First-principles data

Task: estimate the r2SCAN+rVV10 result for the reaction Ga-O-H* + ZnEt2 → Ga-O-ZnEt* + C2H6 (next cycle's ligand exchange; following O-H* + GaMe3 → O-GaMe2* + CH4 and then O-GaMe2* + H2O → O-GaMe(OH)* + CH4 and then O-GaMe(OH)* + H2O → O-Ga(OH)2* + CH4; the grafted Ga is bonded to one O and one OH of the surface) on α-cristobalite SiO₂(101) slab with 4.9 single Si–OH groups per square nanometer of surface (periodic cell with a 1.63 nm² cross section) (remark: this method missed its lab check on barriers; the starting surface has a lower form).
Answer: reaction barrier with respect to the adsorbed initial state 0.94 eV, energy of the activated complex with the isolated reactants taken as zero 0.13 eV, reverse barrier from the adsorbed products 1.77 eV and overall barrier height including desorption, max(Ej − Ei) over all states i and later states j 0.94 eV

Q: What does HSE06-D3(BJ)//r2SCAN+rVV10 give for the reaction WF5* → WF4* + F* (further dissociation; following WF6 → WF5* + F*; the grafted W is bonded to one Ge of the surface) on adsorbate-free Ge(100) reconstructed p(2×2) with buckled dimers (1.28 nm² slab cell) (remark: not checked against measurements)?
A: The barrier height is 0.81 eV and the Ea,rev is 0.47 eV.